Calculated properties

orthorhombic PtPdGe2 (space group Pmc21), +1% uniaxial strain along [001] | DFT-PBEsol | density of states within about 0.2 eV of the Fermi energy: 0.275 states/eV per atom | strain energy: 0.527 meV atom⁻¹ | uniaxial stress σ (positive in tension): 1.155 GPa
Zr2CoCu (space group Pm), +0.75% uniaxial strain along [001] | DFT (LDA) | density of states within about 0.2 eV of the Fermi energy: 0.902 states/eV per atom | ⟨vF⟩: 2.294 10⁵ m/s